Calculated properties

Formula, Space group, Case, Functional, Result
monoclinic PbSnSeTe, P21/m, -, DFT (LDA), volume per atom 28.6 Å³/atom
GaInS2, -, "two-dimensional crystal, isotropic in-plane strain of -3%", DFT-PBEsol, calculated Eg^dir 2.298 eV
trigonal AlSc2InN4, P3m1, -, MACE-MPA-0 (machine-learned potential), bulk modulus B0 142 GPa
tetragonal ZnCu2GeTe4, I-4, -, AM05, volume per atom 26.8 Å³/atom